Calculated properties

Task: estimate the DFT-r2SCAN result for Mg2FeCoGe2 (Ibam, #72).
Answer: iron site moment 2.50 Bohr magnetons, cobalt site moment -1.49 Bohr magnetons and germanium site moment -0.03 Bohr magnetons